formula & space group & case & method & highest power factor over relaxation time (300 K) [×10¹⁰ W/(m K² s)] & highest power factor over relaxation time (600 K) [×10¹⁰ W/(m K² s)] & highest power factor over relaxation time (900 K) [×10¹⁰ W/(m K² s)] \\
\hline
CdMg2O3 & Cc & holes & r²SCAN + spin-orbit coupling & 12 & 18 & 21 \\